PbTi2SnO6 [P4/mmm] (at 6 GPa) was studied in DFT-HSE06, where its calculated smallest direct gap equals 2.224 eV.
Within DFT-PBE, monoclinic Nb3AsP2 [Cm, monoclinic] (Cm ordered phase, 42% dissimilar pairs) (remark: doubtful: it includes the strain energy of another functional's geometry) is found to have an energy relative to the Cm order with 50% unlike pairs of 0.233 meV/atom.
hexagonal GaS (gallium monosulfide) [P63mc, hexagonal] was studied in PET-OMAD-S (machine-learned potential) (remark: doubtful: it includes the strain energy of another functional's geometry), where its formation energy equals -0.66 eV/atom. In experiments on GaS (P63/mmc), the formation enthalpy is -209.2 kJ/mol (298.15 K).
orthorhombic CO2 (carbon dioxide) [Fddd, orthorhombic] was studied in HSE06@PBE, where its calculated band gap equals 7.67 eV.